Simulation summary

With DFT (r2SCAN), we obtain for Mg3In4Ga (C2/m) a plasma frequency of 7.29 eV, a rms Fermi velocity of 11.6 ×10⁵ m/s, a resistivity times mean free path of 11.4 ×10⁻¹⁶ Ω m², a lowest plasma frequency of 6.79 eV, a highest plasma frequency of 7.78 eV and a resistivity times mean free path along best axis of 10.1 ×10⁻¹⁶ Ω m².
With DFT (r2SCAN), we obtain for MoMnIr6 (P4/mmm) (remark: metallic, and in good metals electrons carry most of the heat) a bulk over shear modulus of 1.56, a longitudinal sound speed of 5.62 km/s, a transverse sound speed of 3.30 km/s, a mean sound speed of 3.66 km/s, a Debye temperature of 450 K and a minimum lattice thermal conductivity of 1.2 W/(m K).